crystal	space group	method	E_f [eV atom⁻¹]
tetragonal Al₂CuAgS₄	#82	PET-OMAD-S (machine-learned potential)	-0.79